Calculated properties

Compound  Symmetry  System  Functional  Remark  Result
amorphous oxide of In and Zn in the atomic ratio 1:1  -  In atom (bonded to 6 O; 3.43 Å from the defect) at interstitial H (charge +1; as a hydroxyl; nearest metals In at 2.6 Å, Zn at 2.6 Å, In at 2.6 Å, In at 2.7 Å and In at 3.2 Å)  HSE06 on r²SCAN geometries  such values missed their lab check, which had only other elements; a learned potential made the glass  quadrupole coupling C_Q of ¹¹⁵In 147 MHz
2H-tungsten(IV) selenide  -  complex of rhenium on the tungsten site and nitrogen on the selenium site, 2H polytype, experimental lattice constants, charge state 0  r2SCAN  such values missed their lab check, which had only other elements  initial-state Se 3d binding-energy shift from the perfect crystal (mean over 2 atoms 4.2 Å from the defect's centre) -0.10 eV; initial-state W 4f binding-energy shift from the perfect crystal (one atom 4.2 Å from the defect's centre) 0.10 eV
solid Zn2(C6H19N4Si)2(hmds)2 (C6H19N4Si has SMILES CN(C)[Si]([NH-])(N(C)C)N(C)C)  -  molecular solid, space group: P21/c, formula units per primitive cell: 2  rev-vdW-DF2  -  mean Zn-N bond length 2.028 Å; shortest intermolecular C-H contact 2.68 Å; shortest intermolecular H-H contact 2.26 Å; shortest intermolecular Si-H contact 3.29 Å
amorphous oxide of Ga and Zn in the atomic ratio 2:1  -  O atom (bonded to 2 Ga and 1 Zn; 2.64 Å from the defect) at interstitial H (charge -1; as H on metal; nearest metals Ga at 1.7 Å, Zn at 1.8 Å, Ga at 2.2 Å, Zn at 3.0 Å and Ga at 3.1 Å)  r2SCAN  such values missed their lab check; a learned potential made the glass; usually not the lowest form at this charge  quadrupole coupling C_Q of ¹⁷O 5.17 MHz; field-gradient asymmetry η 0.42
amorphous oxide of In and Zn in the atomic ratio 1:2  -  Zn atom (bonded to 4 O; 3.81 Å from the defect) at interstitial H (charge -1; as a hydroxyl; nearest metals In at 2.5 Å, In at 2.6 Å, In at 2.8 Å, In at 2.9 Å and In at 3.3 Å)  HSE06 on r²SCAN geometries  such values missed their lab check; a learned potential made the glass; metals trap two of the electrons, and in HSE06 such forms are almost never as stable as charge +1; includes a lasting rearrangement of the glass  quadrupole coupling C_Q of ⁶⁷Zn -23.3 MHz
the aqueous conversion of [Co(SO4)2(H2O)4]⁻ (octahedral, singlet, ligand bound by 2 sulfuryl O) to [Co(SO4)2(H2O)4]⁻ (octahedral, quintet, ligand bound by 2 sulfuryl O)  -  ligand, in any protonation state: sulfate  ωB97M-V/SMD//B3LYP-D4 with no outer waters  not checked against measurements  standard Gibbs energy change at 25 °C 39.9 kJ/mol
zincblende gallium monophosphide  #216  platinum on the gallium site, most stable configuration of each charge state  r2SCAN  the spin is unsure; not checked against measurements  lowest principal value of the elastic dipole (positive if it expands the crystal) (charge -1, Fermi level at the valence band top) -9.8 eV; middle principal value of the elastic dipole (positive if it expands the crystal) (charge -1, Fermi level at the valence band top) 2.5 eV; highest principal value of the elastic dipole (positive if it expands the crystal) (charge -1, Fermi level at the valence band top) 2.5 eV
non-crystalline In–Ga–Zn oxide with [In]:[Ga]:[Zn] = 2:2:1  -  metal atom (of those within 4 Å) whose 1s level changes most at interstitial H (charge +1)  HSE06 ΔSCF on r²SCAN geometries  not checked against measurements; a learned potential made the glass; without the cell's charged background, about 0.2 eV higher per unit of positive charge; some sites include a lasting rearrangement of the glass  core-level Zn 2p binding-energy shift (relative to its element's mean in the defect-free film, highest of 11 sites where that is Zn) 0.72 eV